Computed values

Task: estimate the PBEsol+SOC result for Co₅Zr in #65.
Answer: computed E_gap 0.00 eV

Task: estimate the PET-OMAD-S (machine-learned potential) result for ZnPb₆STe₆ in #160 (remark: without LO-TO splitting).
Answer: highest optical phonon frequency at Γ 180 cm^-1

Task: estimate the HSE06 result for PbGe₅Se₈ in #12.
Answer: mean density of states in a window of roughly ±0.4 eV centred on E_F 0.394 states/eV per atom

Task: estimate the vdW-DF-cx result for SnCoBr₆ in #148.
Answer: net magnetic moment μ 0.37 μ_B/atom

Task: estimate the SOGGA result for Ni₃IrTi₄ in #166 (-0.8% biaxial strain in the (0001) plane).
Answer: average volume per atom 13.3 Å³ per atom

Task: estimate the LDA result for SnTiBa₂S₆ in #99 (remark: doubtful: it relaxed to a cell whose proportions differ from the given one's by over 8%).
Answer: formation enthalpy -1.55 eV per atom

Q: What does r²SCAN give for Ni₂RuInC in #123?
A: The average volume per atom is 12.1 Å³ per atom.

Q: What does SevenNet-l3i5 (machine-learned potential) give for Ni₇Ta in #187?
A: The Voigt–Reuss–Hill shear modulus is 65.35 GPa, the Young's modulus (Voigt–Reuss–Hill average) is 177.6 GPa, the C11 is 304.6 GPa, the C12 is 181.9 GPa, the C13 is 145.4 GPa and the C33 is 333.1 GPa.

Q: What does SCAN+rVV10 give for Al₂RhFe in #123?
A: The mean density of states in a window of roughly ±0.2 eV centred on E_F is 0.225 states/eV per atom, the average electron speed at the Fermi level is 6.053 10⁵ m/s, the spin polarisation in the vicinity of the Fermi level is 36.57 % and the maximum spin magnetic moment on a single atom is 1.342 Bohr magnetons.

Task: estimate the rVV10 result for ReSnTe₄ in #12.
Answer: computed E_gap 0.00 eV

Task: estimate the rSCAN result for TlSc₂RbSe₄ in #187.
Answer: electron effective mass m* 0.84 m_0

Task: estimate the HSE06+D3 result for C7H6ClNO2 in P-1 (at 4.5 GPa).
Answer: electron effective mass m* 3.75 m_0